{"compound": "NiBi2O6", "space_group": "#136", "method": "PET-OMat-S (machine-learned potential)", "softest optical mode frequency at q = 0 (negative if unstable) [cm-1]": -81.97}
{"compound": "Zn2VO4", "space_group": "#12", "method": "DFT-PBEsol", "softest optical mode frequency at q = 0 (negative if unstable) [cm-1]": 77.66}